Computed values

crystal; method; remark; Sc-H bond length in the transition state (breaking bond) [Å]; d(H–H) at the saddle point for the bond being formed [Å]; ν‡ (magnitude of the imaginary frequency, fixed slab) [1/cm]; Bader charge on the adsorbate in the transition state (net) [e]; zero-point energy correction to the forward activation energy [eV]
elementary step ScHBr2* + H* → ScBr2* + H2* on Al/Sc-terminated Al3Sc(111); rev-vdW-DF2; "the saddle is only one stage's, and another may be higher; DFT didn't follow the whole path"; 2.05; 1.03; 588; -0.65; -0.04